DFT results

formula	space group	method	result
AgSb₆Te₁₀	R3̄m, rhombohedral	r2SCAN+rVV10	partial DOS of Ag 4d states at EF per eV and Ag atom 0.20; partial DOS of Sb 5s states at EF per eV and Sb atom 0.10; partial DOS of Sb 5p states at EF per eV and Sb atom 0.048; partial DOS of Te 5s states at EF per eV and Te atom 0.006; partial DOS of Te 5p states at EF per eV and Te atom 0.34
Ba₂Rh₃Ge	R3̄m, rhombohedral	r²SCAN	partial DOS of Ba 5d states at EF per eV and Ba atom 0.18; partial DOS of Rh 4d states at EF per eV and Rh atom 0.51; partial DOS of Ge 4s states at EF per eV and Ge atom 0.018; partial DOS of Ge 4p states at EF per eV and Ge atom 0.43
La₂AlSi	Pmc2₁, orthorhombic	r²SCAN	partial DOS of La 5d states at EF per eV and La atom 0.59; partial DOS of La 4f states at EF per eV and La atom 0.047; partial DOS of Al 3p states at EF per eV and Al atom 0.27; partial DOS of Si 3p states at EF per eV and Si atom 0.11
LaNiAs	P6₃/mmc, hexagonal	r²SCAN	partial DOS of La 5d states at EF per eV and La atom 0.43; partial DOS of La 4f states at EF per eV and La atom 0.041; partial DOS of Ni 3d states at EF per eV and Ni atom 0.23; partial DOS of As 4s states at EF per eV and As atom 0.003; partial DOS of As 4p states at EF per eV and As atom 0.13
Zn2CrO4	Imma	r2SCAN+U	partial DOS of Zn 3d states at EF per eV and Zn atom 0.038; partial DOS of Cr 3d states at EF per eV and Cr atom 0.55; partial DOS of O 2p states at EF per eV and O atom 0.12
CoGa	C2/m	r²SCAN	partial DOS of Co 3d states at EF per eV and Co atom 0.57; partial DOS of Ga 4s states at EF per eV and Ga atom 0.023; partial DOS of Ga 4p states at EF per eV and Ga atom 0.12
Cu3Al	P4/mmm	r²SCAN	partial DOS of Cu 3d states at EF per eV and Cu atom 0.090; partial DOS of Al 3p states at EF per eV and Al atom 0.30
LaCoZr₂N₄	Cmcm, orthorhombic	r²SCAN	partial DOS of La 5d states at EF per eV and La atom 0.11; partial DOS of La 4f states at EF per eV and La atom 0.046; partial DOS of Co 3d states at EF per eV and Co atom 0.50; partial DOS of Zr 4d states at EF per eV and Zr atom 0.20; partial DOS of N 2p states at EF per eV and N atom 0.061
ordered Ta₀.₅Nb₀.₅Ir	P4/mmm, tetragonal	r²SCAN	partial DOS of Ta 5d states at EF per eV and Ta atom 0.79; partial DOS of Nb 4d states at EF per eV and Nb atom 0.93; partial DOS of Ir 5d states at EF per eV and Ir atom 0.38
Ag8Zn2Ga	C2/m	r²SCAN	partial DOS of Ag 4d states at EF per eV and Ag atom 0.041; partial DOS of Zn 3d states at EF per eV and Zn atom 0.004; partial DOS of Ga 4s states at EF per eV and Ga atom 0.099; partial DOS of Ga 4p states at EF per eV and Ga atom 0.55
Y₃Rh₂Ir	P4/mmm, tetragonal	r²SCAN	partial DOS of Y 4d states at EF per eV and Y atom 0.23; partial DOS of Rh 4d states at EF per eV and Rh atom 0.34; partial DOS of Ir 5d states at EF per eV and Ir atom 0.40
MgV8O20	Pm	r2SCAN+U+rVV10	partial DOS of V 3d states at EF per eV and V atom 0.27; partial DOS of O 2p states at EF per eV and O atom 0.017
La9Mg5Ni4	P4/mmm	r²SCAN	partial DOS of La 5d states at EF per eV and La atom 1.08; partial DOS of La 4f states at EF per eV and La atom 0.12; partial DOS of Ni 3d states at EF per eV and Ni atom 0.28
LaScNi₂Ga₂	P3̄m1, trigonal	r²SCAN	partial DOS of La 5d states at EF per eV and La atom 0.79; partial DOS of La 4f states at EF per eV and La atom 0.11; partial DOS of Sc 3d states at EF per eV and Sc atom 0.69; partial DOS of Ni 3d states at EF per eV and Ni atom 0.57; partial DOS of Ga 4s states at EF per eV and Ga atom 0.021; partial DOS of Ga 4p states at EF per eV and Ga atom 0.94
Zr₆RuIr₅	P2/m, monoclinic	r²SCAN	partial DOS of Zr 4d states at EF per eV and Zr atom 0.61; partial DOS of Ru 4d states at EF per eV and Ru atom 0.51; partial DOS of Ir 5d states at EF per eV and Ir atom 0.44
La5NbN6	C2/m	r²SCAN	partial DOS of La 5d states at EF per eV and La atom 0.38; partial DOS of La 4f states at EF per eV and La atom 0.058; partial DOS of Nb 4d states at EF per eV and Nb atom 0.19; partial DOS of N 2p states at EF per eV and N atom 0.070